Calculations on Ge5Si7 (P3m1) with GGA-PBE yield a unit-cell parameter a of 3.942 Å and a lattice constant c of 19.31 Å.

Calculations on a sheet of HgPSe3 (C2/c) (2 layers) with r2SCAN+D3(BJ) yield a theoretical minimum vertical band gap of 1.609 eV.

With MACE-MPA-0 (machine-learned potential), we obtain for MgZn3S3Te (Amm2) a polycrystalline transverse sound velocity of 2.295 km s⁻¹ and a Debye temperature ΘD from the average sound velocity of 269.0 K.

With PET-MAD-S 1.6 (machine-learned potential), we obtain for TaReSi4 (C2/m) (remark: without LO-TO splitting) a maximum zone-center phonon frequency (no LO-TO splitting) of 400 cm-1.

Calculations on a Co2HfSi2(100) slab (I4/mmm) (9.3 Å film) with r²SCAN yield an electron work function of 4.64 eV.

With rev-vdW-DF2, we obtain for a sheet of VGe2As (R3m) (1 layer) an electron work function of 4.62 eV.

With GGA-PBE, we obtain for a MgZnTe2(11-20) slab (P3m1) (6.7 Å film) an ionisation energy of 5.62 eV.

With PBE+D3, we obtain for a neutral Li interstitial defect in gallium selenide (GaSe) (P-6m2) (under -0.75% of biaxial strain in the (0001) plane, 32-atom cell, Se-rich) (remark: doubtful: it includes the strain energy of another functional's geometry) a formation energy of -0.28 eV.

Calculations on a Co2NiSi6(11-20) slab (P-3m1) (3.8 Å film) with PET-OMat-S (machine-learned potential) yield an E_surf of 1.50 J m⁻².

With GGA-PBE, we obtain for rock-salt TlCl (Fm-3m) a theoretical bandgap energy of 2.22 eV. As measured, TlCl (Pm-3m) has a band gap of 3.22 eV (indirect).

With PW91, we obtain for the (100) surface of HfWTe8 (P422) (13.0 Å film) (remark: doubtful: it includes the strain energy of another functional's geometry) an E_surf of 0.12 J m⁻².

With GGA-PBE, we obtain for a Nb3AsP2(010) slab (Imm2) (10.1 Å film) an electron work function of 4.62 eV.

Calculations on AlIn2Ga3Sb6 (P31m) with GGA-PBEsol yield a heat of formation of -0.08 eV per atom.

With r2SCAN+rVV10, we obtain for a sheet of BiSbS3 (C2/m) (2 layers) an electron affinity (EA) of 4.90 eV.

With LDA, we obtain for a sheet of Ga3Te2Se (remark: doubtful: it includes the strain energy of another functional's geometry) a heat of formation of -0.33 eV per atom.

Calculations on a (110) film of LiAg2Cd (about 9 Å thick, with Zn for the outermost Cd) with rev-vdW-DF2 (remark: doubtful) yield a DOS within ~0.2 eV of EF of 0.403 states/eV per atom.

Calculations on CdMnCl4 (P2/m) with HSE yield a theoretical bandgap energy of 4.26 eV.

Calculations on a neutral Sc monovacancy in scandium aluminate (ScAlO3) (R3c) (40-atom cell) with HSE06+D3(BJ) yield a theoretical width of the largest electronic gap close to EF of 4.908 eV, a theoretical ε(lowest unoccupied) − ε(highest occupied) of 0.534 eV, a net μ_spin per cell of 3 μ_B and a largest on-site spin moment of 0.611 μ_B.

Calculations on AgAl5 (P2/m) with EAM (force field) yield a lowest optical phonon frequency at Γ (imaginary shown as negative) of 79.95 cm-1.

Calculations on a NaLi6Sc(10-10) slab (R-3m) (5.8 Å film) with GGA-PBEsol yield an E_surf of 0.42 J m⁻².

Calculations on Si7C (P-1) with GFN1-xTB (tight binding) yield a DOS within ~0.4 eV of EF of 0.119 states/eV per atom.

Calculations on a neutral S monovacancy in zinc sulphide (ZnS) (P4_2/mnm) (32-atom cell, S-rich) with GGA-PBEsol yield a formation energy of 3.49 eV.

Calculations on the (010) surface plane of hafnium silicate (HfSiO4) (Cmmm) (13.0 Å film) with LDA yield an electron affinity (EA) of 6.24 eV.

With SevenNet-l3i5 (machine-learned potential), we obtain for a RuCuAl4(11-20) slab (R-3m) (6.1 Å film) an E_surf of 1.27 J m⁻².